formula  symmetry  system  functional  result
YV5Co3  #25  -  r²SCAN  formation energy -0.1 eV per atom
YInSe2  #166  -  HSE  calculated minimum direct band gap 2.06 eV; calculated band gap with SOC 1.15 eV
YBiO4  P2/c  -  HSE  calculated band gap 2.1 eV
Ni3SnO5  #162  -  r²SCAN+U+rVV10  average volume per atom 14 Å^3/atom
BiGaO2(CO3)  Cmcm  -  r²SCAN+rVV10  formation energy -1.5 eV per atom
Na6Co2O5  #136  -  r²SCAN+U  average volume per atom 15 Å^3/atom
Li2SrNiCuN2  #119  -  GGA-PBEsol  density 4.62 g cm⁻³; decomposition energy ΔEd (compound minus competing phases) 14 meV/atom; density of states at the Fermi level 0.28 per eV per atom
La3O4  #164  -  r²SCAN  maximum on-site magnetic moment 0.18 μ_B; magnetization 0.00 T; magnitude of the spin polarisation P at the Fermi energy 0.00 %; energy by which FM order is favored over the best competing order -5.7 meV per magnetic atom
Sm2Nb2O7  #160  -  r²SCAN  formation energy -3.3 eV per atom
HfTi2O6  #166  -  r²SCAN  magnetic moment 0.0 μB per atom
Nb5O7  Cmmm  -  r²SCAN  incompressibility 220 GPa
Co2Sc2Se5  Cmc21  -  r²SCAN+rVV10  formation energy -1.2 eV per atom
SrMnFe4O8  #162  -  r²SCAN+U  average volume per atom 13 Å^3/atom
Fe3(BO3)2  Pnnm  -  r²SCAN+U  density 4.33 g cm⁻³; decomposition energy ΔEd (compound minus competing phases) 5 meV/atom
W5Si  #123  -  r²SCAN  magnetic moment 0.0 μB per atom
ordered Rb0.5K0.5S  #189  -  r²SCAN+rVV10  average volume per atom 32 Å^3/atom
Sb2SiSe7  #157  -  r²SCAN+rVV10  average volume per atom 27 Å^3/atom
TiWS4  #3  -  r²SCAN+rVV10  formation energy -1.2 eV per atom
Sr3ScInSb4  #10  -  r²SCAN  magnetic moment 0.0 μB per atom
LiCo3C  #221  -  r²SCAN  maximum on-site magnetic moment 1.55 μ_B; magnetization 1.00 T; magnitude of the spin polarisation P at the Fermi energy 32 %; energy by which FM order is favored over the best competing order 7.3 meV per magnetic atom
TiVSi4  #22  -  r²SCAN  average volume per atom 13 Å^3/atom
ScCr2Co  R3m  -  r²SCAN  maximum on-site magnetic moment 2.88 μ_B; magnetization 0.05 T; magnitude of the spin polarisation P at the Fermi energy 42 %
Sr3ZnTcO6  R-3c  -  r²SCAN  modulus of rigidity 54 GPa; elastic modulus 140 GPa
GaAsSe  Pm  -  r²SCAN, harmonic  r2SCAN frequency of the lowest optical mode at Γ (negative values denote imaginary frequencies) 66 cm-1; highest q = 0 phonon frequency from the analytic part of the r2SCAN dynamical matrix 287 cm-1; lowest cell-doubling phonon frequency (r2SCAN, negative if imaginary) 23 cm-1; most negative vibrational frequency with the r2SCAN meta-GGA (0 if all frequencies are real) 0 cm-1; highest lattice vibrational frequency from the r2SCAN meta-GGA 296 cm-1; ⟨ωph⟩ (r2SCAN) 160 cm-1
AlHTe  #4  -  r²SCAN+rVV10  density 4.09 g cm⁻³; decomposition energy ΔEd (compound minus competing phases) 28 meV/atom; cohesive energy 3.16 eV per atom
K2NaAs  P63/mmc  -  r²SCAN+rVV10  density 2.31 g cm⁻³; decomposition energy ΔEd (compound minus competing phases) -22 meV/atom; cohesive energy 2.03 eV per atom
Al4Ge3  P2/m  -  r²SCAN  density 4.01 g cm⁻³; decomposition energy ΔEd (compound minus competing phases) 35 meV/atom; cohesive energy 3.68 eV per atom; density of states at the Fermi level 0.23 per eV per atom
Fe3NS2  #44  -  r²SCAN  magnetic moment 0.0 μB per atom
FeSnN2  #33  -  r²SCAN  formation energy 0.1 eV per atom
dipotassium oxide  #141  -  r²SCAN  incompressibility 21 GPa
PbMg2O4  Pmma  light: lamp, lifetime: 1, gap: HSE06, bands: semilocal  AMSET (on r²SCAN's bands)  electron mobility in the cell 179.0 cm² V⁻¹ s⁻¹; hole mobility (μh) of the cell's absorber 2.3 cm² V⁻¹ s⁻¹
niobium monoselenide  #62  -  r²SCAN+rVV10  density 7.75 g cm⁻³; decomposition energy ΔEd (compound minus competing phases) 77 meV/atom; cohesive energy 5.57 eV per atom; density of states at the Fermi level 0.34 per eV per atom